DFT-r2SCAN run on Mo₂BC (molybdenum boron carbide) in Cmcm finished: reflectance at a wavelength of 450 nm = 61 %, reflectance at a wavelength of 550 nm = 62 %, reflectance at a wavelength of 633 nm = 63 %, reflectance at a wavelength of 650 nm = 62 %
DFT-r2SCAN run on La₄Ge₅Si₂ in P2/m finished: reflectance at a wavelength of 450 nm = 47 %, reflectance at a wavelength of 550 nm = 50 %, reflectance at a wavelength of 633 nm = 55 %, reflectance at a wavelength of 650 nm = 56 %
DFT-r2SCAN run on ZrTi5C6 in C2/m finished: reflectance at a wavelength of 450 nm = 45 %, reflectance at a wavelength of 550 nm = 46 %, reflectance at a wavelength of 633 nm = 47 %, reflectance at a wavelength of 650 nm = 47 %
DFT-r2SCAN run on RhPdP in F4̄3m finished: reflectance at a wavelength of 450 nm = 34 %, reflectance at a wavelength of 550 nm = 54 %, reflectance at a wavelength of 633 nm = 58 %, reflectance at a wavelength of 650 nm = 58 %
r2SCAN+rVV10 run on Zr3Bi2Sb in Cmcm finished: reflectance at a wavelength of 450 nm = 46 %, reflectance at a wavelength of 550 nm = 50 %, reflectance at a wavelength of 633 nm = 50 %, reflectance at a wavelength of 650 nm = 50 %
DFT-r2SCAN run on LiPdF₆ in R3̄ finished: reflectance at a wavelength of 450 nm = 11 %, reflectance at a wavelength of 550 nm = 6 %, reflectance at a wavelength of 633 nm = 9 %, reflectance at a wavelength of 650 nm = 9 %
DFT-r2SCAN run on Sc₄SnAsTe₂ in P2/m finished: reflectance at a wavelength of 450 nm = 37 %, reflectance at a wavelength of 550 nm = 38 %, reflectance at a wavelength of 633 nm = 38 %, reflectance at a wavelength of 650 nm = 39 %
DFT-r2SCAN run on Ba2MgAu3As4 in P-4m2 finished: reflectance at a wavelength of 450 nm = 39 %, reflectance at a wavelength of 550 nm = 38 %, reflectance at a wavelength of 633 nm = 39 %, reflectance at a wavelength of 650 nm = 40 %
DFT-r2SCAN run on LaY2ScO in P4/mmm finished: reflectance at a wavelength of 450 nm = 54 %, reflectance at a wavelength of 550 nm = 55 %, reflectance at a wavelength of 633 nm = 57 %, reflectance at a wavelength of 650 nm = 58 %
DFT-r2SCAN run on CaCuSb in P-6m2 finished: reflectance at a wavelength of 450 nm = 51 %, reflectance at a wavelength of 550 nm = 49 %, reflectance at a wavelength of 633 nm = 49 %, reflectance at a wavelength of 650 nm = 48 %
r2SCAN+U run on LiV6O13 in C2/m finished: reflectance at a wavelength of 450 nm = 17 %, reflectance at a wavelength of 550 nm = 18 %, reflectance at a wavelength of 633 nm = 20 %, reflectance at a wavelength of 650 nm = 21 %
DFT-r2SCAN run on LaMgPt2 in R-3m finished: reflectance at a wavelength of 450 nm = 54 %, reflectance at a wavelength of 550 nm = 52 %, reflectance at a wavelength of 633 nm = 54 %, reflectance at a wavelength of 650 nm = 53 %